Calculated properties

We ran GGA-PBE on L10 AuAg (+3% uniaxial strain along [100], other dimensions held) and found that its calculated band gap is 0.00 eV.

When Ba$_2$CaWO$_6$ (space group Fm-3m) (+1.6% biaxial strain in the (001) plane, other dimensions held) is calculated with GGA-PBEsol (remark: doubtful), the hole mass (harmonic mean over directions) is 1.712 m_e and the energy relative to the unstrained cell is 6.322 meV/atom.

We ran MS2 on Li2TaNbO6 (space group P4/m) (at 20 GPa) and found that its electron effective mass is 0.47 electron masses.

When NiFeO$_3$ (space group R32) is calculated with GGA-PBE (remark: doubtful), the lattice constant c is 13.40 Å.

When CuMgSe$_2$ (space group R3m) (-2% uniaxial strain along [0001]) is calculated with GGA-PBEsol, the mean transverse strain is 0.733 %.

We ran LDA on FeTeS (space group P2$_1$/c) (+1% uniaxial strain along [010]) (remark: doubtful) and found that its density of states within about 0.4 eV of the Fermi level is 0.610 states/eV per atom.

We ran GGA-PBEsol on CaCu$_2$S$_2$ (space group I4/mmm) and found that its shear modulus (Hill average) is 15.97 GPa, its Young's modulus (Hill average) is 45.10 GPa, its elastic constant C11 is 160.0 GPa, its elastic constant C12 is 38.56 GPa and its elastic constant C13 is 54.65 GPa.

We ran LDA on CrN (space group P-6m2) (on the lattice of WN) and found that its magnetic moment is 0.07 μB per atom.